Calculations on a Hf<sub>3</sub>Nb<sub>2</sub>C<sub>3</sub>N<sub>2</sub>(001) slab (I4/mmm) (11.3-Å-thick slab) with HSE06 (remark: doubtful: it includes the strain energy of another functional's geometry) yield a specific surface energy of 2.27 J m⁻².
Calculations on the neutral point defect V<sub>Ga</sub> (site 1 of 2) in In<sub>3</sub>Ga<sub>2</sub>Al<sub>2</sub>P<sub>7</sub> (R3m) (calculated in a cell of 42 atoms) with PBEsol (remark: doubtful: the moment doesn't fit the electron count, so bands are partly filled on this k-mesh) yield a total spin moment per cell of 0.556 μB and a highest spin magnetic moment among all atomic sites of 0.049 μB.
With LDA, we obtain for the point defect Hf<sub>Ga</sub> in rock salt gallium mononitride (Fm-3m) (substituted fraction x = 1/27) a calculated largest energy gap near the Fermi level of 0.618 eV and a calculated highest occupied to lowest unoccupied eigenvalue gap of 0.000 eV. In experiments on undoped GaN (hexagonal, P63mc), the band gap is 3.45 eV.
With rVV10, we obtain for the point defect Te<sub>I</sub> (5-fold site) in KSnFI<sub>2</sub> (P2<sub>1</sub>/m) (substituted fraction x = 1/12) an energy of substitution of 2.07 eV.
Calculations on Be<sub>3</sub>Mn<sub>4</sub>Si<sub>3</sub>O<sub>12</sub>Se (P-43n) with HSE06 (remark: not the ground state) yield a volume of 12.6 Å³/atom.
With HSE06, we obtain for the neutral point defect V<sub>Cl</sub> (next to 3 Cd) in a sheet of MgCd<sub>2</sub>Cl<sub>6</sub> (calculated in a cell of 27 atoms) (remark: doubtful) an E<sub>vac</sub> − E<sub>VBM</sub> of 5.78 eV.
Calculations on a Ti<sub>4</sub>SnC<sub>2</sub>P(11-20) slab (P-6m2) (7.9-Å-thick slab) with r²SCAN+D3(BJ)-ATM yield a specific surface energy of 2.50 J m⁻².
Calculations on the (100) surface of Zr2Sn (Pnma) (11.8 Å film) with r²SCAN yield a specific surface energy of 1.68 J m⁻².